1. kawazulite (Bi2Te2Se): r2SCAN meta-GGA (remark: doubtful: it includes the strain energy of another functional's geometry) ΔEf -0.34 eV/atom; vs experiment: formation enthalpy -112 kJ/mol